Simulation summary

Q: What does PBEsol give for CdHgSSe in #160 (+0.8% strain applied along the [0001] axis)?
A: The mean transverse normal strain is -0.248 %.

Q: What does PBE give for BaPbSn2O6 in #123 (-1% strain applied along the [110] axis)?
A: The mean transverse normal strain is 0.253 %.

Task: estimate the PBE result for wurtzite AlN in P63mc (-1% uniaxial strain along [11-20]).
Answer: mean transverse normal strain 0.239 %

Q: What does PBEsol give for Hf3ZrO8 in #121 (+3% strain applied along the [001] axis)?
A: The mean transverse normal strain is -0.320 %.